HSE06 run on CaNi₂O₃(O₂) [Pmmn] finished: calculated band gap = 1.84 eV
r2SCAN run on Cs₂RuF₆ [I4/mmm] finished: largest spin moment within a sphere = 1.16 μB